First-principles data

| Compound | Symmetry | Functional | Crystallographic density D_x [g/cm^3] | E_hull (compound itself excluded from the hull) [meV atom⁻¹] | Crystal binding energy relative to isolated atoms [eV per atom] | N(E_F) [per eV per atom] |
|---|---|---|---|---|---|---|
| CuAsTe | Pbcn | r2SCAN | 5.96 | 10 | 3.07 | 0.04 |